According to HSE06 hybrid DFT, As4 Pb2 Si1 Sn1 (I-4) has a m_e* of 0.35 m0. According to DFT-LDA, Ag2 Al3 Cu1 O6 (C2/m) has a m_e* of 0.61 m0.